According to DFT-PBEsol, Ti3MoAl2 (P-3m1) has a formation enthalpy of -0.38 eV atom⁻¹.
According to PBEsol+SOC, RuLi₃ (P6₃/mmc, #194) has a mean density of states in a window of roughly ±0.2 eV centred on EF of 0.895 states/eV per atom, a largest single-site spin moment (m_max) of 0.668 Bohr magnetons and a highest atom-resolved orbital moment mL in absolute value of 0.119 Bohr magnetons.
According to DFT-PBEsol, InScN₂ (P2/m, #10) has a zero-frequency electronic refractive index (directional average) of 3.067.
According to HSE12s, CuPtLaCa (Amm2, #38) has a calculated electronic band gap of 0.00 eV.
According to GW (G0W0 from r²SCAN), AlB₄N₅ (I4̄m2, #119) (uniaxial [110] strain of +2%) has a calculated electronic band gap of 4.72 eV.
At the r²SCAN+rVV10 level, CuC2N2S2 (C2/m) shows a lowest zone-center optical phonon frequency (negative if imaginary) of -88.11 1/cm.
At the DFT (LDA) level, Pt₄HfSe₉Te (P3m1, #156) (+2.4% biaxial strain parallel to (0001), zero out-of-plane strain) shows a mean density of states in a window of roughly ±0.4 eV centred on EF of 0.290 states/eV per atom.
At the AK13 level, Hf₂S₃Se (C2/m, #12) shows a hole conductivity effective mass (directional harmonic mean) of 0.463 m_e.
At the DFT-PBEsol level, AuTi₃ (P4/mmm, #123) shows a bulk modulus B of 137 GPa.
At the r²SCAN+SOC level, NaSrCaInBr6 (R3) shows a calculated minimum vertical band gap of 3.708 eV.
At the B3PW91 level, zircon-type HfSiO₄ shows a calculated electronic band gap of 7.46 eV. In experiments on HfSiO4 (amorphous), the band gap is 6.0 eV.
According to DFT-HSE06, Mo3Rh2Pt (P4/mmm) has a calculated electronic band gap of 0.00 eV.